DFT results

ZnSe, Ar$_{\mathrm{i}}$ defect
functional: HSE06
nearest-neighbor Ar-Zn distance (charge state +2): 2.57 Å